Calculated properties

MoTe2 in P21/m, dilute Mn solute by r2SCAN+rVV10 (remark: it replaces Mo; with a chemical potential of -0.87 eV for the replaced atom) -> heat of solution from its element -0.46 eV
A15 W, Mo in dilute solid solution by r2SCAN (remark: it replaces W) -> heat of solution from its element 0.08 eV, change of volume -0.2 Å³ per solute atom